| compound | symmetry | theory | plasma frequency ω_p [eV] | rms band velocity at the Fermi level [×10⁵ m/s] | figure of merit ρ_0λ [×10⁻¹⁶ Ω m²] | minimum plasma frequency [eV] | maximum plasma frequency [eV] | product of bulk resistivity and mean free path (ρ_0λ) along the optimal axis [×10⁻¹⁶ Ω m²] |
|---|---|---|---|---|---|---|---|---|
| triclinic TaPd7Pt4 | P-1 | DFT-r2SCAN | 3.77 | 2.92 | 11.9 | 3.16 | 4.51 | 9.17 |